Computed values

crystal & system & theory & remark & result \\
\hline
InGaZnO$_4$ in a low-density amorphous state at 5.53 g/cm³ & Zn atom (bonded to 4 O; to 3 O without the defect; 2.54 Å from the defect) at interstitial H (charge -1; as a hydroxyl; nearest metals Zn at 2.5 Å, Zn at 2.5 Å, In at 2.6 Å, Ga at 2.7 Å and Ga at 2.9 Å) & r2SCAN & such values missed their lab check; a learned potential made the glass; metals trap two of the electrons, and in HSE06 such forms are almost never as stable as charge +1 & ⁶⁷Zn quadrupole coupling constant (C_Q) -32.0 MHz; EFG asymmetry parameter η 0.85 \\
amorphous indium gallium zinc oxide with an atomic ratio of In:Ga:Zn = 1:3:6 & Zn atom (bonded to 4 O; 3.96 Å from the defect) at an O vacancy (charge 0; the missing O was bonded to 1 Ga and 2 Zn; nearest metals Ga at 1.5 Å, Zn at 1.6 Å, Zn at 2.6 Å, Ga at 2.9 Å and Zn at 3.7 Å) & r2SCAN & such values missed their lab check; a learned potential made the glass; includes a lasting rearrangement of the glass & ⁶⁷Zn quadrupole coupling constant (C_Q) -12.8 MHz; EFG asymmetry parameter η 0.60 \\
amorphous indium gallium zinc oxide with an atomic ratio of In:Ga:Zn = 1:1:4 & Zn atom (bonded to 4 O at 2.02 to 2.11 Å), defect-free, quenched sample 4 & HSE06 on r2SCAN geometries & such values missed their lab check; a learned potential made the glass & ⁶⁷Zn quadrupole coupling constant (C_Q) 25.0 MHz \\
amorphous indium gallium zinc oxide with an atomic ratio of In:Ga:Zn = 1:1:2 & Zn atom (bonded to 4 O at 1.93 to 2.05 Å), defect-free, quenched sample 3 & r2SCAN & such values missed their lab check; a learned potential made the glass & ⁶⁷Zn quadrupole coupling constant (C_Q) 21.7 MHz; EFG asymmetry parameter η 0.43 \\
In-Zn-O in the amorphous phase (In:Zn at. ratio 1:3) & Zn atom (bonded to 4 O; 3.62 Å from the defect) at an O vacancy holding one H (charge -1; as H on metal; the missing O was bonded to 3 In and 1 Zn; nearest metals In at 1.7 Å, Zn at 2.0 Å, Zn at 2.2 Å, Zn at 2.7 Å and Zn at 3.0 Å) & HSE06 on r2SCAN geometries & such values missed their lab check; a learned potential made the glass; it may ionize in a larger cell; metals trap two of the electrons, and in HSE06 such forms are almost never as stable as charge +1 & ⁶⁷Zn quadrupole coupling constant (C_Q) 13.4 MHz \\
amorphous indium gallium zinc oxide with an atomic ratio of In:Ga:Zn = 1:2:1 & Zn atom (bonded to 4 O; 3.69 Å from the defect) at interstitial H (charge -1; as H on metal; nearest metals Ga at 1.7 Å, In at 2.1 Å, In at 2.4 Å, Zn at 2.8 Å and In at 3.0 Å) & HSE06 on r2SCAN geometries & such values missed their lab check; a learned potential made the glass; usually not the lowest form at this charge; includes a lasting rearrangement of the glass & ⁶⁷Zn quadrupole coupling constant (C_Q) -22.1 MHz \\
amorphous indium gallium zinc oxide with an atomic ratio of In:Ga:Zn = 2:1:1 & Zn atom (bonded to 4 O at 1.90 to 2.09 Å), defect-free, quenched sample 3 & r2SCAN & such values missed their lab check; a learned potential made the glass & ⁶⁷Zn quadrupole coupling constant (C_Q) 27.0 MHz; EFG asymmetry parameter η 0.59 \\
amorphous In-Zn oxide (In:Zn = 1:5) & Zn atom (neighbours O at 1.90, 1.96 and 2.03 Å; H at 1.66 Å; nearest metal Zn at 2.71 Å; 1.66 Å from the defect) at interstitial H (charge -1; as H on metal; nearest metals Zn at 1.7 Å, Zn at 1.9 Å, In at 2.5 Å, Zn at 2.6 Å and Zn at 2.7 Å) & r2SCAN & such values missed their lab check; a learned potential made the glass; usually not the lowest form at this charge & ⁶⁷Zn quadrupole coupling constant (C_Q) -24.7 MHz; EFG asymmetry parameter η 0.84 \\